Simulation summary

Ge(100)-p(2×2) with tilted dimers and no adsorbates, reaction AlMe2* → AlMe* + Me* (further dissociation; following AlMe3 → AlMe2* + Me*; the grafted Al is bonded to two Ge of the surface), surface supercell of 1.28 nm² | HSE06-D3(BJ)//r2SCAN+rVV10 (remark: not checked against measurements) | ΔE_rxn -0.23 eV | reaction energy for forming the product at the most favourable site found -0.60 eV
hydroxylated rutile SnO₂(110) with 4.7 terminal OH and 4.7 bridging OH per nm², reaction O-H* + Sn(OtBu)4 → O-Sn(OtBu)3* + tBuOH (first ligand exchange), surface supercell of 1.29 nm² | r2SCAN+rVV10 (remark: not checked against measurements; sensitive to the slab's thickness) | energy of the separated products relative to the separated reactants -0.56 eV | reaction energy at the most stable site found, from separated reactants to separated products -1.16 eV | product-complex energy relative to the separated reactants (products adsorbed, not yet desorbed) -1.34 eV | desorption energy of the gas-phase product 0.77 eV
the reaction Al(CH3CH(CH2)CH3)2(CH2CHCH2)* → Al(CH3CH(CH2)CH3)2* + CH2CHCH2* on Al-terminated NiAl(100) | r2SCAN+rVV10//rev-vdW-DF2 (remark: this method puts whole depositions too far uphill) | reaction energy at infinite separation of the adsorbed species -0.48 eV
B- and P-doped silica glass with B:P:Si = 3:2:14 (simulated as Si₂₈B₆P₄O₇₅), reaction B-O + H2S → B-SH + H-O of one molecule with one B-O bond, one reaction site chosen for a low transition state: 1.37 Å bond, attacked B 3-fold coordinated by O, leaving O linked to 1 B and 1 Si at 127° from the bond | r2SCAN on r2SCAN+rVV10 geometries (remark: the same calculation in r2SCAN+rVV10 missed its lab check on reaction energies; the glass is a bond-switching model) | reaction energy relative to the gas-phase molecule and the pristine glass (negative = exothermic) 0.69 eV
reaction Hf(N(CH3)2)(Cp)* → Hf(Cp)* + N(CH3)2* on Hf/N-terminated HfN(100) | optB88-vdW//rev-vdW-DF2 (remark: this method puts whole depositions too far uphill) | reaction energy at infinite separation of the adsorbed species 1.13 eV
H elimination from adsorbed Si₃H₈ to adsorbed SiH₃SiHSiH₃ on Si-terminated IrSi(011) (lattice axes b < a < c) carrying 7.6 preadsorbed Si/nm², A = 1.57 nm² | r2SCAN+rVV10//rev-vdW-DF2 (remark: not checked against measurements) | reaction energy at infinite separation of the adsorbed species -1.40 eV
otherwise hydrogen-covered silicon (001)-(2×1) surface with SB steps in the rebonded configuration, reaction CH3* + H* → CH4(g) (recombinative desorption) at the two atoms of the upper terrace's last dimer (Si-CH3 and Si-H), surface supercell of 4.73 nm² | rev-vdW-DF2//r2SCAN+rVV10 (remark: not checked against measurements; a bare dimer is flat rather than buckled in some state) | reaction energy with products at infinite separation 1.68 eV | reaction energy to the adsorbed products, before desorption 1.54 eV | desorption energy of the gas-phase product 0.14 eV
Si(110) slab with the remaining surface sites capped by H atoms, reaction SnCl3* + H* → SnCl2* + HCl(g) (elimination from an adsorbed fragment; the group's Cl leaves with the other site's H, and its Sn atom bonds to that site) at two bonded surface atoms (Ge-SnCl3 and Ge-H), simulation cell of area 1.25 nm² | HSE06-D3(BJ)//r2SCAN+rVV10 with a CCSD(T) cluster correction (remark: not checked against measurements) | reaction energy ΔE with the products at infinite separation 2.15 eV | reaction energy to the adsorbed products, before desorption 2.06 eV | E_des of the gas-phase product 0.09 eV
reaction Ti(N(CH3)2)2Cl2* + H* → Ti(N(CH3)2)Cl2* + HN(CH3)2* on Si/Ti-terminated C54-TiSi2(131) (axes a < b < c) | rev-vdW-DF2 (remark: this method puts whole depositions too far uphill) | reaction energy at infinite separation of the adsorbed species -1.07 eV
H₂O* dissociation to OH* + H* on (CH₃)₃CN/Mo(321) with 3.0 (CH₃)₃CN species/nm², A = 1.67 nm² | rev-vdW-DF2 (remark: not checked against measurements; the layer rearranges into a lower form than its reference; the layer has a lower arrangement that the search missed; the search may have missed a lower arrangement of the layer) | reaction energy at infinite separation of the adsorbed species -1.73 eV
reaction Ni(EtCp)2* → Ni(EtCp)* + (EtCp)* on Ni(111) | RPBE//rev-vdW-DF2 (remark: this method puts whole depositions too far uphill) | reaction energy at infinite separation of the adsorbed species -1.42 eV
reaction Al(CH3CH(CH2)CH3)2(dmap)* → Al(CH3CH(CH2)CH3)(dmap)* + CH3CH(CH2)CH3* on Al/Cu-terminated θ-CuAl2(101), dmap: 1-dimethylamino-2-propoxide | r2SCAN+rVV10//rev-vdW-DF2 (remark: this method puts whole depositions too far uphill) | reaction energy at infinite separation of the adsorbed species -0.67 eV